{"compound": "Heusler AlPd₂Zr", "system": "compare: structure", "method": "BEEF-vdW", "DFT formation energy E_form (BEEF-vdW) [eV per atom]": -0.774, "Bayesian error estimate for the energy of formation (BEEF-vdW) [eV per atom]": 0.084, "uncertainty in the energy above the trial's reported lower-energy polymorph [meV per atom]": 51, "ensemble probability of a negative energy relative to the trial's reported lower-energy structure [%]": 63}
{"compound": "NiPrSb", "space_group": "P6₃/mmc", "system": "compare: mixture", "method": "BEEF-vdW", "DFT formation energy E_form (BEEF-vdW) [eV per atom]": -0.806, "Bayesian error estimate for the energy of formation (BEEF-vdW) [eV per atom]": 0.131, "spread in the energy relative to the mixture of competing phases [meV per atom]": 79, "ensemble fraction with E < E(competing-phase mixture) [%]": 63}
{"compound": "BiSc6S4", "space_group": "Cmcm", "system": "compare: mixture", "method": "BEEF-vdW", "DFT formation energy E_form (BEEF-vdW) [eV per atom]": -1.494, "Bayesian error estimate for the energy of formation (BEEF-vdW) [eV per atom]": 0.166, "spread in the energy relative to the mixture of competing phases [meV per atom]": 9, "ensemble fraction with E < E(competing-phase mixture) [%]": 4}
{"compound": "AgPt₅Si", "space_group": "P4/mmm", "system": "compare: mixture", "method": "BEEF-vdW", "DFT formation energy E_form (BEEF-vdW) [eV per atom]": -0.277, "Bayesian error estimate for the energy of formation (BEEF-vdW) [eV per atom]": 0.035, "spread in the energy relative to the mixture of competing phases [meV per atom]": 22, "ensemble fraction with E < E(competing-phase mixture) [%]": 5}
{"compound": "Y4Al2O9", "space_group": "P21/c", "system": "compare: mixture", "method": "BEEF-vdW", "DFT formation energy E_form (BEEF-vdW) [eV per atom]": -3.457, "Bayesian error estimate for the energy of formation (BEEF-vdW) [eV per atom]": 0.352, "spread in the energy relative to the mixture of competing phases [meV per atom]": 28, "ensemble fraction with E < E(competing-phase mixture) [%]": 66}
{"compound": "CaLaAlO4", "space_group": "I4mm", "system": "compare: mixture", "method": "BEEF-vdW", "DFT formation energy E_form (BEEF-vdW) [eV per atom]": -3.221, "Bayesian error estimate for the energy of formation (BEEF-vdW) [eV per atom]": 0.343, "spread in the energy relative to the mixture of competing phases [meV per atom]": 11, "ensemble fraction with E < E(competing-phase mixture) [%]": 1}
{"compound": "ordered Hf₀.₂₅Zr₀.₇₅N", "space_group": "R3̄m", "system": "compare: mixture", "method": "BEEF-vdW", "DFT formation energy E_form (BEEF-vdW) [eV per atom]": -1.657, "Bayesian error estimate for the energy of formation (BEEF-vdW) [eV per atom]": 0.237, "spread in the energy relative to the mixture of competing phases [meV per atom]": 11, "ensemble fraction with E < E(competing-phase mixture) [%]": 3}
{"compound": "LaRh₂Ti₂", "space_group": "I4/mmm", "system": "compare: mixture", "method": "BEEF-vdW", "DFT formation energy E_form (BEEF-vdW) [eV per atom]": -0.627, "Bayesian error estimate for the energy of formation (BEEF-vdW) [eV per atom]": 0.135, "spread in the energy relative to the mixture of competing phases [meV per atom]": 70, "ensemble fraction with E < E(competing-phase mixture) [%]": 21}
{"compound": "Ga₂Hf₅N₃", "space_group": "R3̄m", "system": "compare: mixture", "method": "BEEF-vdW", "DFT formation energy E_form (BEEF-vdW) [eV per atom]": -1.150, "Bayesian error estimate for the energy of formation (BEEF-vdW) [eV per atom]": 0.145, "spread in the energy relative to the mixture of competing phases [meV per atom]": 14, "ensemble fraction with E < E(competing-phase mixture) [%]": 16}
{"compound": "Bi₂CoZr₄", "space_group": "I4/mcm", "system": "compare: mixture", "method": "BEEF-vdW", "DFT formation energy E_form (BEEF-vdW) [eV per atom]": -0.358, "Bayesian error estimate for the energy of formation (BEEF-vdW) [eV per atom]": 0.111, "spread in the energy relative to the mixture of competing phases [meV per atom]": 48, "ensemble fraction with E < E(competing-phase mixture) [%]": 68}
{"compound": "CuScSn", "space_group": "P6₃mc", "system": "compare: structure", "method": "BEEF-vdW", "DFT formation energy E_form (BEEF-vdW) [eV per atom]": -0.503, "Bayesian error estimate for the energy of formation (BEEF-vdW) [eV per atom]": 0.103, "uncertainty in the energy above the trial's reported lower-energy polymorph [meV per atom]": 44, "ensemble probability of a negative energy relative to the trial's reported lower-energy structure [%]": 55}
{"compound": "Ti4TaN4", "space_group": "I4/m", "system": "compare: mixture", "method": "BEEF-vdW", "DFT formation energy E_form (BEEF-vdW) [eV per atom]": -1.435, "Bayesian error estimate for the energy of formation (BEEF-vdW) [eV per atom]": 0.202, "spread in the energy relative to the mixture of competing phases [meV per atom]": 6, "ensemble fraction with E < E(competing-phase mixture) [%]": 0.00}